Calculated properties

Within r2SCAN+rVV10, the (110) surface plane of Hg₃TeSe₂ (Cc, No. 9) (top layer Te, then Hg and Te) is found to have a workfunction of 5.09 eV.

The (011) surface of VW2Al (Ama2) (ending in half a plane of V over W2Al) was studied in DFT (r2SCAN), where its workfunction equals 4.12 eV.

The (210) surface plane of RhZrP (Pnma, No. 62) (top layer P, then Zr) was studied in DFT (r2SCAN), where its workfunction equals 3.98 eV.

Within DFT (r2SCAN), the (201̄) surface plane of PtNi (C2/m, No. 12) (top layer Ni, then Pt) is found to have a workfunction of 4.59 eV.

The (101) surface plane of GaPt₅P (P4/mmm, No. 123) (top layer half a plane of Pt, then Pt and Pt) was studied in DFT (r2SCAN), where its workfunction equals 4.99 eV.

The (001) surface of SrIrIn5 (P4/mmm) (ending in SrIn over 2 In) was studied in DFT (r2SCAN), where its workfunction equals 2.92 eV.

The (001) surface plane of BiSm₂O₂ (I4/mmm, No. 139) (top layer half a plane of Bi, then Sm) was studied in DFT (r2SCAN), where its workfunction equals 5.34 eV.

The (100) surface of Sr2Pt4Al3Sn (P-4m2) (ending in SrPt2Al2 over SrPt2AlSn) was studied in DFT (r2SCAN), where its workfunction equals 3.87 eV.

The (001) surface plane of Pt₃YB (P4mm, No. 99) (top layer 2 Pt, then B) was studied in DFT (r2SCAN), where its workfunction equals 5.31 eV.

Within DFT (r2SCAN), the (10-10) surface of BiZnF6 (P-31c) (ending in ZnF2 over 2 F) is found to have a workfunction of 8.11 eV.

The (100) surface plane of antiperovskite NiMn₃N (Pm3̄m, No. 221) (top layer MnNi, then Mn₂N) was studied in DFT (r2SCAN), where its workfunction equals 4.33 eV.

The (010) surface plane of V₅La₄Si₄O₂₂ (C2/m, No. 12) (top layer half a plane of V₂O₁₂, then La₄V₃Si₄O₁₀) was studied in DFT (r2SCAN), where its workfunction equals 4.09 eV.

The (001) surface plane of RuZrBa₃O₇ (I4mm, No. 107) (top layer O, then Ba and ZrO₂) was studied in DFT (r2SCAN), where its workfunction equals 1.81 eV.

The (100) surface plane of CrV₅Si₂ (P4̄m2, No. 115) (top layer half a plane of V, then VCrSi) was studied in DFT (r2SCAN), where its workfunction equals 3.92 eV.

The (10-10) surface of LaYPd2As2 (P-3m1) (ending in PdAs over LaY) was studied in DFT (r2SCAN), where its workfunction equals 3.99 eV.

Within DFT (r2SCAN), the (0001) surface plane of Zn₃Pt₂La (P6/mmm, No. 191) (top layer LaPt₂, then 3 Zn) is found to have a workfunction of 3.07 eV.